{"formula": "In2AsSb", "sg": "P-4m2", "xc": "DFT-PBE", "energy of formation [eV/atom]": -0.15}
{"formula": "Eu2Os5GaSi8", "sg": "I4/mmm", "xc": "PBE+U", "energy of formation [eV/atom]": -0.16}